First-principles data

TiPtCuAl3 (space group Amm2, no. 38) by DFT-PBEsol -> formation energy -0.56 eV per atom